DFT results

- Nb2VWAl2 [C2/m]: SCAN (remark: doubtful: it includes the strain energy of another functional's geometry) mixing enthalpy with respect to Imma NbVAl and Imma NbWAl -13.28 meV atom⁻¹